DFT results

## ordered Hf0.5Zr0.5O2 (space group Pc, No. 7), H interstitial defect complexed with substitutional W on the Hf site, polar orthorhombic phase, Hf and Zr in alternate (001) planes, charge 0, spin 1/2, about C1 symmetry, nucleus: O with 1 W at 2.12 Å, 2 Zr at 2.16 to 2.30 Å and 1 Hf at 2.26 Å, 2.12 Å from the atom with the most spin
r²SCAN on HSE06 geometries results
remark: the sign means little, as η is near 1
electric quadrupole interaction constant eQV_zz/h of O-17: -1.80 MHz